crystal  symmetry  theory  result
MoPt4  I4/m  GGA-PBEsol  elastic stiffness constant C33 433.3 GPa; elastic stiffness constant C44 162.3 GPa; Poisson's ratio (Voigt–Reuss–Hill average) 0.313; aggregate compressional wave velocity V_P 4.905 km s⁻¹; transverse elastic wave velocity in the polycrystal 2.561 km s⁻¹; Debye temperature from elastic constants 346.3 K
Hf3S3SeTe2  P31m  optB88-vdW  elastic stiffness constant C33 37.37 GPa; elastic stiffness constant C44 9.96 GPa; Poisson's ratio (Voigt–Reuss–Hill average) 0.233
TiTaPtAl5  P4/mmm  GGA-PBEsol  elastic stiffness constant C33 215.0 GPa; elastic stiffness constant C44 70.96 GPa; Poisson's ratio (Voigt–Reuss–Hill average) 0.289; aggregate compressional wave velocity V_P 5.594 km s⁻¹; transverse elastic wave velocity in the polycrystal 3.048 km s⁻¹; Debye temperature from elastic constants 406.4 K
TiV2SiC4  P3m1  GGA-PBEsol  elastic stiffness constant C33 311.7 GPa; elastic stiffness constant C44 50.80 GPa; Poisson's ratio (Voigt–Reuss–Hill average) 0.348; aggregate compressional wave velocity V_P 8.431 km s⁻¹; transverse elastic wave velocity in the polycrystal 4.070 km s⁻¹; Debye temperature from elastic constants 606.0 K
Al3N2P  I-4m2  HISS  elastic stiffness constant C33 192.7 GPa; elastic stiffness constant C44 117.2 GPa; Poisson's ratio (Voigt–Reuss–Hill average) 0.269; empirical Vickers hardness estimate 13.39 GPa; aggregate compressional wave velocity V_P 9.700 km s⁻¹; transverse elastic wave velocity in the polycrystal 5.450 km s⁻¹
ZrWGeSi3  P4mm  GGA-PBEsol  elastic stiffness constant C33 335.5 GPa; elastic stiffness constant C44 174.6 GPa; unscreened plasma energy averaged over polarisation directions 4.566 eV; basal-plane Drude plasma energy ħω_p 5.092 eV; intraband plasma energy for polarisation parallel to the c axis 3.269 eV; bulk resistivity × MFP, directional mean 16.37 10⁻¹⁶ Ω m²
chalcopyrite MgSiSb2  -  GGA-PBEsol  elastic stiffness constant C33 54.69 GPa; elastic stiffness constant C44 27.51 GPa; Poisson's ratio (Voigt–Reuss–Hill average) 0.321; aggregate compressional wave velocity V_P 4.211 km s⁻¹; transverse elastic wave velocity in the polycrystal 2.164 km s⁻¹; Debye temperature from elastic constants 232.2 K
Mg4Rh3Cu  R-3m  GGA-PBEsol  elastic stiffness constant C33 227.5 GPa; elastic stiffness constant C44 46.27 GPa; Poisson's ratio (Voigt–Reuss–Hill average) 0.293; aggregate compressional wave velocity V_P 5.318 km s⁻¹; transverse elastic wave velocity in the polycrystal 2.878 km s⁻¹; Debye temperature from elastic constants 391.1 K